Pb2EuI6 (P-31m) | r²SCAN+rVV10 | volume 42.8 Å³/atom
Cu2 S2 Se2 Si1 Zn1 (#7), (010) face | r2SCAN meta-GGA | ionization energy 5.18 eV
Ni1 O4 Te1 (#14), start: r²SCAN | spin-polarised G0W0 from r²SCAN (with r²SCAN+U's spin-orbit coupling added) | band gap by G0W0 from r2SCAN with spin-orbit coupling 2.22 eV | splitting of the conduction edge between the spins by G0W0 from r2SCAN with spin-orbit coupling 0.00 eV | margin from the conduction edge up to the lowest empty d level by G0W0 from r2SCAN with spin-orbit coupling 1.65 eV
Ge1 Ni2 Zn2 (#164) | r2SCAN meta-GGA | shear modulus 61 GPa | Young's modulus 161 GPa
Ge1 N2 Ti4 (#63) | DFT (PBEsol) | shear modulus 114 GPa | Young's modulus 288 GPa
Co1 Ru3 (#194) | revTPSS | formation energy 0.07 eV/atom
HfB2O5 (P21/c) | r2SCAN meta-GGA | net magnetic moment 0.00 μB/atom
Cd1 Mg2 Se3 (#36), (110) face | r2SCAN meta-GGA | surface energy 0.43 J/m2